DFT results

At the GGA-PBE level, Ti2Mo2C3Si (P63/mmc, hexagonal) (ε_biax = -1.6% in the (0001) plane) shows an electronic DOS in a window of about ±0.4 eV centered on the Fermi energy of 0.459 states/eV per atom, a total energy per atom referenced to zero strain of 8.341 meV per atom and a mean in-plane stress (negative in compression) of -7.302 GPa.

At the GGA-PBEsol level, RuPt2NiGe4 (Pm, monoclinic) (uniaxial ε_[010] = -4.5%, ε⊥ = 0) shows an electronic DOS in a window of about ±0.2 eV centered on the Fermi energy of 0.438 states/eV per atom, a total energy per atom referenced to zero strain of 18.49 meV per atom and an axial stress under uniaxial loading (tensile positive) of -8.515 GPa.